DFT results

PBE run on WTa (P21/m) finished: density of states N(E) averaged over approximately E_F ± 0.2 eV = 0.740 states/eV per atom, mean carrier speed at the Fermi energy = 5.648 10⁵ m/s
revPBE+SOC run on ReSTe, nanosheet finished: density of states N(E) averaged over approximately E_F ± 0.2 eV = 0.831 states/eV per atom
PW91 run on hcp lanthanum (P63/mmc) finished: density of states N(E) averaged over approximately E_F ± 0.2 eV = 1.793 states/eV per atom
PBEsol run on IrPd (P-3m1), using the NiPd cell parameters finished: density of states N(E) averaged over approximately E_F ± 0.2 eV = 1.058 states/eV per atom
PBEsol run on AlB2-type vanadium diboride finished: density of states N(E) averaged over approximately E_F ± 0.2 eV = 0.409 states/eV per atom, mean carrier speed at the Fermi energy = 4.858 10⁵ m/s
LDA run on half-Heusler ErNiSb (F-43m), (001)-plane biaxial strain: -2.25% (remark: doubtful) finished: density of states N(E) averaged over approximately E_F ± 0.2 eV = 3.903 states/eV per atom
PBEsol run on HfMo3N4 (C2/m), +3.6% uniaxial strain along [100] finished: density of states N(E) averaged over approximately E_F ± 0.2 eV = 0.422 states/eV per atom, strain energy per atom = 24.53 meV per atom, uniaxial tensile stress (negative in compression) = 20.73 GPa
PBEsol run on Ta2TiVC4 (P2/m), (010) biaxial strain, ε_∥ = +2%, ε_⊥ = 0 finished: density of states N(E) averaged over approximately E_F ± 0.2 eV = 0.408 states/eV per atom, strain energy per atom = 17.88 meV per atom, mean in-plane stress σ_∥ (positive = tensile) = 13.95 GPa
r2SCAN run on face-centered cubic aluminum, uniaxial strain ε = -1% along [111] finished: density of states N(E) averaged over approximately E_F ± 0.2 eV = 0.361 states/eV per atom, mean carrier speed at the Fermi energy = 15.34 10⁵ m/s
MS2 run on potassium tetrafluoroargentate(II) (I4/mmm), (110)-plane biaxial strain: +1.5% finished: density of states N(E) averaged over approximately E_F ± 0.2 eV = 0.324 states/eV per atom
revPBE run on MgAl2 (I4/mmm), at 4 GPa finished: density of states N(E) averaged over approximately E_F ± 0.2 eV = 0.405 states/eV per atom, mean carrier speed at the Fermi energy = 10.34 10⁵ m/s
WC run on MnFePt6 (P4/mmm) finished: density of states N(E) averaged over approximately E_F ± 0.2 eV = 0.828 states/eV per atom, spin polarization near the Fermi level = 1.12 %, maximum local spin moment = 3.657 μB